DFT results

With r2SCAN, we obtain for silicon nitride (space group #176) (β-Si3N4-type structure, in shear on (10-10) along [-12-10], other stresses relaxed) an interatomic distance of the most elongated Si-N neighbor pair at 17.5% applied shear strain of 1.769 Å, an interatomic distance of the most elongated Si-N neighbor pair at 21% applied shear strain of 1.784 Å, an interatomic distance of the most elongated Si-N neighbor pair at 24.5% applied shear strain of 1.805 Å, an interatomic distance of the most elongated Si-N neighbor pair at 26.2% applied shear strain of 1.818 Å and an interatomic distance of the most elongated Si-N neighbor pair at 26.7% applied shear strain of 1.820 Å.